{"formula": "amorphous Al2O3 with 7.2 OH per nm²", "case": "reaction [C4H12NSi]* + Mo(cht)(CO)3 → [C4H12NSi]Mo(cht)(CO)2* + CO (Mo(cht)(CO)3 = tricarbonyl(cycloheptatriene)molybdenum) at a full inhibitor layer of bis(dimethylamino)dimethylsilane (bound by SiMe2(NMe2)2 + H* → SiC4H12N* + C2H7N; 1.8 per nm²), 1.11 nm² cell", "xc": "HSE06-D3(BJ)//r2SCAN+rVV10", "remark": "not checked against measurements; one patch of a glass that a learned potential made; the slab has a lower form", "ΔE_rxn (separated reactants → adsorbed products) [eV]": 0.81, "ΔE, separated reactants → separated products [eV]": 1.01}
{"formula": "hydroxylated monoclinic HfO2(-111), with 2.3 terminal OH and 2.3 bridging OH per nm²", "case": "band of the antisymmetric C-O stretch of O bonded to C and Hf (one mode per cell) at the reacting site after the step OH* + CF3COOH → O2CCF3* + H2O, 1.3 nm² cell", "xc": "rev-vdW-DF2", "remark": "not checked against measurements; the product may have lower forms", "infrared intensity per cell for polarization perpendicular to the surface [km/mol]": 0.1}
{"formula": "O adatom on Mo(110) already carrying 8.9 Cl atoms/nm²", "case": "1.12 nm² cell", "xc": "optB88-vdW//rev-vdW-DF2", "remark": "the same calculation in rev-vdW-DF2 missed its lab check on clean surfaces; the layer rearranges into a higher form than its reference, and a lower one may exist", "formation energy with H2O(g) and H2(g) as reference states [eV]": -1.00, "E_ads − E_ads(clean surface), positive if weaker [eV]": 0.91}
{"formula": "cubic TiN", "sg": "No. 225", "case": "free-standing (100) slab, 0.42 nm thick,, 2 atomic layers, 300 K, current along [001]", "xc": "PBEsol on rescaled r2SCAN geometries", "remark": "not checked against measurements", "ballistic-limit G/W (chemical potential shift Δμ = -0.2 eV) [G₀/nm]": 6.45, "ballistic-limit G/W (chemical potential shift Δμ = -0.1 eV) [G₀/nm]": 6.13, "ballistic-limit G/W (chemical potential shift Δμ = +0.1 eV) [G₀/nm]": 8.23, "ballistic-limit G/W (chemical potential shift Δμ = +0.2 eV) [G₀/nm]": 9.22}
{"formula": "dimer-reconstructed Si(100)-(2×1) surface, each dimer atom capped by one H, after uptake of 5.1 HF nm⁻²", "case": "1.18 nm² cell", "xc": "r2SCAN+rVV10", "remark": "a rebuilt layer, which a real surface needn't reach; from a provisional projection", "mean ICOHP of the intact Si–Si back bonds before modification, for surface Si bonded to 1 H of the added atoms [eV]": -5.39, "⟨ICOHP⟩ of intact Si–Si backbonds, after modification, surface Si with 1 added H [eV]": -5.47}
{"formula": "clean Cu(111) surface", "case": "reaction [C5H9O2]* + HfCl4 → Cl* + [C5H9O2]HfCl3* at a full inhibitor layer of pivalic acid (bound by tBuCOOH → C5H9O2* + ½ H2; 3.4 per nm²), 1.48 nm² cell, gas at 10 Pa", "xc": "transition-state theory on r2SCAN+rVV10", "remark": "not checked against measurements; from a constrained structure, not a true saddle; the top may be a constrained point on the way into the layer; with estimated vibrations", "Arrhenius activation energy of the reaction from the adsorbed state at 250 °C [eV]": 0.54, "log10(A / s⁻¹) for the reaction from the adsorbed state at 250 °C": 13.6, "log10 of the surface reaction rate constant relative to the adsorbed state, k in s⁻¹, T = 250 °C": 8.4, "log10 of the forward rate per site in s⁻¹ at 250 °C, ignoring the reverse reaction": -1.7}
{"formula": "CH3CNCH3* → CH3NCCH2* + H* on the Al-terminated RuAl(100) surface", "xc": "rev-vdW-DF2", "remark": "this method missed its lab check", "activation energy from the adsorbed reactant [eV]": 1.38}
{"formula": "initially clean Au(100) after adsorption of 8.9 Br atoms per nm²", "case": "1.34 nm² cell", "xc": "r2SCAN+rVV10", "remark": "a rebuilt layer, which a real surface needn't reach", "mean q_Bader(Au) before modification, lifted surface Au bonded to 2 added Br atoms [e]": -0.05, "mean Bader charge on the modified surface, lifted Au bonded to 2 added Br [e]": 0.30, "bond length d_avg before modification (unbroken backbonds to Au neighbors, lifted surface Au coordinated to 2 added Br) [Å]": 2.901, "Au–Au distance following modification, averaged over the intact back bonds of a lifted surface Au carrying 2 added Br [Å]": 2.703}
{"formula": "Hf(OEt)4 adsorbed on amorphous SiO2 with 4.1 OH per nm²", "case": "coverage 0.34 per nm², intact", "xc": "HSE06-D3//r2SCAN+rVV10", "remark": "the same calculation in r2SCAN+rVV10 missed its lab check; one small patch, and a learned potential made the glass; counts from the monomer, though the vapour can be largely dimers; the surface is metastable, as it has a lower form; at best metastable, as a reacted form is lower in r2SCAN+rVV10", "ΔE_ads (negative means binding) [eV]": -1.50}
{"formula": "gas-phase ion-pair formation e⁻ + AsMe2 → AsMe⁺ + CH3⁻ + e⁻", "xc": "PBE0-D3(BJ)//ωB97X-D3(BJ)", "remark": "not checked against measurements", "E_th (thermochemical, 0 K) [eV]": 11.21}
{"formula": "Sr2Pb3", "sg": "P4/mbm", "case": "r2SCAN structure", "xc": "LAK", "v_F (Fermi-surface average) [×10⁵ m/s]": 6.76}
{"formula": "gaseous Si2H6⁻", "case": "doublet, anion of: disilane", "xc": "ωB97X-D3(BJ)", "remark": "the ion is at best metastable", "shortest centre–ligand Si–H bond distance [Å]": 1.508, "longest Si–H distance from the central atom to a ligand [Å]": 1.559, "internuclear separation R(Si–Si) [Å]": 2.480, "smallest H-Si-H angle (at the central atom) [degrees]": 99, "largest H-Si-H angle (at the central atom) [degrees]": 104, "smallest H-Si-Si angle (at the central atom) [degrees]": 103}
{"formula": "O interstitial defect in amorphous InGaZnO4", "case": "at a site where it rests at charge 0 as a peroxide ion, with O bonded to Ga at 1.86 Å, and O bonded to Zn at 2.01 Å, In at 2.15 Å", "xc": "r²SCAN", "remark": "a learned potential made the glass; not checked against measurements, and a related check on crystals missed; a single hole may be bound too weakly; one site in one model", "acceptor level (0/−1) below E_c [eV]": 0.55, "double acceptor level (−1/−2) below E_c [eV]": 1.04, "acceptor level (0/−1) above E_v [eV]": 0.90, "double acceptor level (−1/−2) above E_v [eV]": 0.41}
{"formula": "a 6-atom Mn cluster on monolayer WS2", "case": "lowest flat-lying form", "xc": "r2SCAN+rVV10", "remark": "the flat form isn't level", "minimum Mn–Mn distance within the cluster [Å]": 2.67, "minimum distance to surface S atoms [Å]": 2.41, "cluster net charge from Bader analysis [e]": 2.23, "cluster net spin magnetic moment from Hirshfeld analysis [μ_B]": 0.2, "E_adh (vs. isolated cluster at its as-adsorbed geometry, positive if bound) [eV]": 3.55}
{"formula": "Y on the Hf sublattice paired with a missing O atom at the 180° ferroelectric domain wall on (100) in polar orthorhombic (Pca2₁) HfO2", "case": "with the tetragonal pattern kept and the polar layers in register, charge +1, defect at (0, 0, 0) and (0.25, -0.25, 0.25) of the non-polar parent's cell, 3-fold O site, one defect per 51 Å² of wall", "xc": "HSE06 on r2SCAN+rVV10 geometries", "remark": "not checked against measurements; the defect changes its form as the wall passes; uncorrected for its images' field, which can attract the wall", "magnitude of the defect energy difference between the two domains [eV]": 0.124}
{"formula": "GaN", "case": "gallium–boron complex (Ga_{i}–B_{Ga}), charge +1, atom: N with 1 B at 1.27 Å and 3 Ga at 2.05 to 2.08 Å, 1.3 Å from the defect", "xc": "HSE06 ΔSCF on r2SCAN geometries", "remark": "such values missed their lab check", "N 1s core-level shift relative to the perfect crystal [eV]": 1.60}
{"formula": "regular Zn-O bonding site near the all-amorphous interface of Al2O3 on InGaZn4O7", "case": "0.1 Å into the amorphous InGaZn4O7 from interface 2, total charge 0, reaction: Zn-O + H2O → Zn-OH + H-O", "xc": "r2SCAN+rVV10", "remark": "one path at one site in one model; the bonds that change differ from those named; an end point may not be fully relaxed; more than one step, with one saddle converged; not checked against measurements", "E_TS − E_IS [eV]": 1.30}
{"formula": "NH3 on Ir(211)", "xc": "rev-vdW-DF2", "remark": "this method missed its lab check", "binding energy to the surface (negative if bound) [eV]": -1.46}
{"formula": "gas-phase dissociative ionization e⁻ + BMe(PH3) → BMe + PH3⁺ + 2 e⁻", "xc": "PBE0-D3(BJ)//ωB97X-D3(BJ)", "remark": "not checked against measurements; a ground state's spin is unsure", "E_th (thermochemical, 0 K) [eV]": 10.39}
{"formula": "dissociation of I from adsorbed SiI3OC(CH3)(CHC(CH3)(O)), leaving SiI2OC(CH3)(CHC(CH3)(O))* with I* also adsorbed, on the Co/Si-terminated (100) facet of CoSi", "xc": "harmonic transition-state theory on optB88-vdW//rev-vdW-DF2", "remark": "the same calculation in rev-vdW-DF2 missed its lab check on barriers", "log₁₀ of the surface reaction probability per collision from the gas phase at 300 °C": 0.0}
{"formula": "gas-phase ligand exchange Nb((CH3)3CN)(N(CH3)2)3 + BH3 → NbH((CH3)3CN)(N(CH3)2)2 + BH2N(CH3)2", "xc": "transition-state theory with Eckart tunneling on PW6B95-D3(BJ)//ωB97X-D3(BJ)", "remark": "not checked against measurements; in ωB97M-V at 300 °C it's limited by collisions, so only an upper bound; overstated, as the saddle lies below the reactants; a second search found a slower path, over a saddle", "log10 k at 100 °C (high-pressure limit, k in cm³ molecule⁻¹ s⁻¹)": -9.2, "log10 k at 200 °C (high-pressure limit, k in cm³ molecule⁻¹ s⁻¹)": -9.2, "log10 k at 300 °C (high-pressure limit, k in cm³ molecule⁻¹ s⁻¹)": -9.1, "log10 k at 400 °C (high-pressure limit, k in cm³ molecule⁻¹ s⁻¹)": -9.1}
{"formula": "*Al(C2H5)3F + *IrF5 → *Al(C2H5)2F + *Ir(C2H5)F5 on the mixed Al/Ir-terminated IrAl(110) surface", "xc": "harmonic transition-state theory on optB88-vdW//rev-vdW-DF2", "remark": "the same calculation in rev-vdW-DF2 missed its lab check on barriers; a bond is so stretched that an adsorbate may be little more than its pieces; a lower path, on which other bonds change too, may exist; a lower minimum lies just before the saddle; only an estimate, as no saddle converged; further bonds break past the saddle", "log₁₀(k_1/s⁻¹), forward step, per site with θ = 1 for each adsorbed reactant, T = 200 °C": -8.5, "log₁₀(k_1/s⁻¹), forward step, per site with θ = 1 for each adsorbed reactant, T = 300 °C": -4.5, "log₁₀(k_1/s⁻¹), forward step, per site with θ = 1 for each adsorbed reactant, T = 400 °C": -1.7}
{"formula": "the asymmetric 90° grain boundary (0 0 -1)/(2 -1 0) in D022 Al3Ti", "xc": "r²SCAN", "excess volume divided by interface area, δV [Å]": 0.12, "closest Al-Al approach [Å]": 2.44, "d_min(Al-Ti) [Å]": 2.60, "closest Ti-Ti approach [Å]": 2.94}
{"formula": "gas-phase reaction RhCp(C2H4)(CO) → RhCp(C2H4) + CO", "xc": "r2SCAN-D4//PBE0-D3(BJ)", "remark": "not checked against measurements", "bond-breaking enthalpy at 298 K [kJ mol⁻¹]": 239.1}
{"formula": "clean Si(001)-2×1, strained by −1.5% in its plane", "case": "neutral Ga atom on Si's site, 2.29 nm² cell", "xc": "r2SCAN+rVV10", "remark": "this method missed its lab check; may include the trapping of the dopant's carrier", "ΔE_seg (L9 → L1, surface layer), <0 favourable [eV]": -1.16, "energy change on moving the atom from the ninth to the second layer [eV]": -0.51, "E_seg, 9th → 3rd layer, between dimer rows (negative if favorable) [eV]": -0.34, "segregation energy to the 3rd atomic layer from the 9th, under a dimer row (negative = energetically favored) [eV]": -0.59, "sixth-layer segregation energy, referenced to the ninth layer, negative if favourable [eV]": -0.03}
{"formula": "F at the Mo(110)/α-quartz SiO2(0001) coincidence interface with O-terminated SiO2", "case": "one solute atom per 1.19 nm², matched at 17:6 surface cells, rotated by 4.7°, SiO2 strained by -0.9% and -4.3%", "xc": "r²SCAN", "remark": "not checked against measurements; an idealized interface, with no sites tried inside the SiO2; the partner has distorted; the conductor would break within itself first; the fracture surfaces are metastable; the bare oxygen-rich face may have a lower form", "free-surface segregation energy of a substitutional solute in molybdenum, segregated to the Mo fracture surface (negative if bound) [eV]": -5.79}
{"formula": "Si3Ge (P-4m2) with P on 12.5% of the Ge sites (1.5×10²¹ cm⁻³)", "case": "ordered alloy, periodic array of neutral dopants, at the undoped r2SCAN lattice, no spin-orbit coupling", "xc": "r²SCAN", "remark": "not checked against measurements", "rigid-band Fermi level above the CBM of the pristine host at the same electron density [eV]": 0.539, "D(E_F) for rigid bands of the pure host at matched electron density [per eV per cm³]": 7e+21}
{"formula": "AlI3/RhAl(110) with mixed Al/Rh termination", "xc": "r2SCAN+rVV10//rev-vdW-DF2", "remark": "the same calculation in rev-vdW-DF2 missed its lab check; some starts fell apart, so it may be short-lived", "binding energy to the surface (negative if bound) [eV]": -3.33, "formation energy relative to Al(s), HI(g) and H2(g) [eV]": -6.17}
{"formula": "Ge vacancy near the interface of SiO2 on relaxed Si0.75Ge0.25(001)", "case": "7.9 Å into the Si0.75Ge0.25 from interface 1, at a site bonded to 1 Ge + 3 Si", "xc": "TASK", "remark": "one site in one model; not converged with the cell's size; the same calculation in HSE06 missed its lab check", "E(-1/-2) − E_V, with E_V of Si0.75Ge0.25 [eV]": 0.69}
{"formula": "gas-phase ligand exchange between In(CH3)3 and Si2H6 to form InH(CH3)2 and CH3SiH2SiH3", "xc": "PW6B95-D3(BJ)//ωB97X-D3(BJ)", "remark": "not checked against measurements", "enthalpy barrier at 298 K with respect to the free reactants on the singlet potential energy surface [kJ mol⁻¹]": 110.4}
{"formula": "Rh(cod) adsorbed on Rh(111)", "case": "cod: 1,5-cyclooctadiene", "xc": "rev-vdW-DF2", "Bader charge on the adsorbate (net) [e]": 0.26, "ΔΦ upon adsorption (1 adsorbate per 1.01 nm²) [eV]": -1.12, "highest-frequency harmonic mode of the adsorbate [cm-1]": 3018}
{"formula": "dissociative attachment of a free electron to MnCl(CO)4 (gas phase, products Mn(CO)4⁻ and Cl)", "xc": "PBE0-D3(BJ)//ωB97X-D3(BJ)", "remark": "not checked against measurements; the double hybrid and the other functionals disagree", "E_th (thermochemical, 0 K) [eV]": 1.54}